When MnZrGe in Pnma is calculated with r²SCAN, the shear modulus of elasticity is 86 GPa and the tensile modulus is 208 GPa.
We ran r²SCAN on Zn$_{12}$Ni$_{34}$N$_{11}$(010) in Cmmm (no spin) and found that its specific surface energy is 1.51 J/m².
When an interstitial H atom (H$_\text{i}$) in Ga$_2$MgTe$_4$ in I$\bar{4}$ is calculated with r2SCAN, against HSE06's band edges, the donor level below the CBM is 1.02 eV, the acceptor transition level relative to the valence band maximum is 1.24 eV, the trap depth of the deepest defect level, relative to the nearest band edge is 1.02 eV and the defect formation energy of interstitial hydrogen in the +1 charge state for E$_F$ at the top of the valence band is 0.63 eV.
When InCu$_6$Ge(001) in P4/mmm is calculated with r²SCAN, the specific surface energy is 1.22 J/m².
We ran HSE on GeOsS in P2$_1$2$_1$2$_1$ and found that its calculated minimum direct band gap is 1.91 eV and its calculated SOC-corrected band gap is 1.46 eV.
When Nb$_2$TiBa$_2$LiCsO$_{10}$ in C2/m is calculated with r²SCAN, the net magnetic moment μ is 0.00 μ_B/atom.
When Mg24HgZn7O32 in P4/mmm is calculated with HSEsol, the formation energy per atom is -2.48 eV/atom.
When γ-Ni$_3$Mo(001) (no spin) is calculated with r²SCAN, the specific surface energy is 2.39 J/m².
When ordered AcAs$_{0.5}$P$_{0.5}$ in R$\bar{3}$m is calculated with r2SCAN+rVV10, the shear modulus of elasticity is 43 GPa and the tensile modulus is 108 GPa.
When ordered In$_{0.25}$Al$_{0.75}$S in P2/m is calculated with r2SCAN+rVV10, the volume is 23.5 Å³ per atom.
We ran r2SCAN+rVV10 on the (10-10) surface of K2Hg in P63/mmc and found that its E$_{vac}$ − E$_F$ is 2.43 eV.
When the (0001) surface of Re3Ir4 in P63/m is calculated with r²SCAN, the E$_{vac}$ − E$_F$ is 5.43 eV.
When wurtzite GaSb(10$\bar{1}$0) is calculated with r2SCAN+rVV10, the specific surface energy is 0.59 J/m².
We ran r²SCAN on Na$_2$La$_2$AgB$_3$O$_9$ in Amm2 and found that its net magnetic moment μ is 0.00 μ_B/atom.
We ran r²SCAN on Bi$_3$Pd in P$\bar{1}$ (no spin) and found that its volume is 28.4 Å³ per atom.
When AgScZr2Te6 in P-31m is calculated with r²SCAN, the formation energy per atom is -1.00 eV/atom.